{"compound": "2H-AlN", "system": "C interstitial (C_i), S = 1/2 center, net charge +3, symmetry ~C3v", "method": "PBEsol on HSE06 geometries", "remark": "this charge is never the stable one; a lower, rearranged state exists", "net unpaired spin on all aluminum atoms combined [electrons]": 0.14, "net unpaired spin on all carbon atoms combined [electrons]": 0.45, "net unpaired spin on all nitrogen atoms combined [electrons]": 0.41}